Computed values

When a 2D sheet of SnZnSe2 (space group R3m) (3 layers) is calculated with PBE+D3(BJ), the ⟨dNN⟩ is 2.565 angstrom, the thickness between the outermost atoms is 20.59 angstrom and the average spacing between adjacent layers is 7.854 angstrom.
When a sheet of SnSSe (space group P2/m) (3 layers) is calculated with PBE+D3(BJ), the ⟨dNN⟩ is 2.637 angstrom, the thickness between the outermost atoms is 15.15 angstrom and the average spacing between adjacent layers is 5.953 angstrom.
We ran PBEsol on a (10-10)-oriented hcp Os surface (14.2 Å film) and found that its ⟨dNN⟩ is 2.646 angstrom, its slab thickness between the outermost nuclei is 12.37 angstrom and its minimum atomic pair distance r_min is 2.618 angstrom.
We ran PBEsol on the (010) surface of TiMoSi2 (space group P21/m) (9.9 Å film) and found that its ⟨dNN⟩ is 2.453 angstrom, its slab thickness between the outermost nuclei is 8.096 angstrom and its minimum atomic pair distance r_min is 2.384 angstrom.
We ran r²SCAN on the (11-20) surface of η-Hf3N2 (space group R-3m) (9.6 Å film) and found that its ⟨dNN⟩ is 2.168 angstrom, its slab thickness between the outermost nuclei is 7.986 angstrom and its minimum atomic pair distance r_min is 2.039 angstrom.
We ran PBEsol on a (10-10)-oriented InGaO3 II surface (8.6 Å film) and found that its ⟨dNN⟩ is 1.966 angstrom, its slab thickness between the outermost nuclei is 7.830 angstrom and its minimum atomic pair distance r_min is 1.827 angstrom.
We ran PBE on a (010) film of CoFe (about 10 Å thick ({110} on the underlying cubic axes), with Ti for the outermost Fe) and found that its ⟨dNN⟩ is 2.428 angstrom, its thickness between the outermost atoms is 8.586 angstrom and its distance from a substituent to the closest unsubstituted atom of the slab is 2.476 angstrom.
When a (001)-oriented SrTe2 surface (space group Pa-3) (4.0 Å film) is calculated with PBE, the ⟨dNN⟩ is 2.975 angstrom, the slab thickness between the outermost nuclei is 1.531 angstrom and the minimum atomic pair distance r_min is 2.798 angstrom.
When a (11-20)-oriented CSi3 surface (space group P3m1) (11.8 Å film) is calculated with PBEsol, the ⟨dNN⟩ is 2.001 angstrom, the slab thickness between the outermost nuclei is 11.52 angstrom and the minimum atomic pair distance r_min is 1.824 angstrom.
We ran PBEsol on a (110)-oriented RuRhGa2 surface (space group Fm-3m) (10.6 Å film) and found that its ⟨dNN⟩ is 2.551 angstrom, its slab thickness between the outermost nuclei is 8.617 angstrom and its minimum atomic pair distance r_min is 2.519 angstrom.
When a (100)-oriented Na4AgCl5 surface (space group Immm) (8.0 Å film) is calculated with PBE, the ⟨dNN⟩ is 2.682 angstrom, the slab thickness between the outermost nuclei is 6.337 angstrom and the minimum atomic pair distance r_min is 2.606 angstrom.
When a (11-20)-oriented Cd5S4Se surface (space group R3m) (8.3 Å film) is calculated with PBEsol, the ⟨dNN⟩ is 2.486 angstrom, the slab thickness between the outermost nuclei is 7.029 angstrom and the minimum atomic pair distance r_min is 2.458 angstrom.
When a (010)-oriented MgScGe2 surface (space group Amm2) (8.1 Å film) is calculated with PBEsol, the ⟨dNN⟩ is 2.648 angstrom, the slab thickness between the outermost nuclei is 6.494 angstrom and the minimum atomic pair distance r_min is 2.470 angstrom.
When a (100)-oriented ZrO2 surface (space group P4_2/nmc) (7.2 Å film) is calculated with r²SCAN, the ⟨dNN⟩ is 2.020 angstrom, the slab thickness between the outermost nuclei is 5.678 angstrom and the minimum atomic pair distance r_min is 2.005 angstrom.
When a (001)-oriented zeta-Fe2N surface (4.7 Å film) is calculated with PBE, the ⟨dNN⟩ is 1.874 angstrom, the slab thickness between the outermost nuclei is 3.001 angstrom and the minimum atomic pair distance r_min is 1.873 angstrom.
We ran PBE on the (001) surface of rutile ZnF2 (space group P42/mnm) (7.9 Å film) and found that its ⟨dNN⟩ is 1.971 angstrom, its slab thickness between the outermost nuclei is 6.443 angstrom and its minimum atomic pair distance r_min is 1.895 angstrom.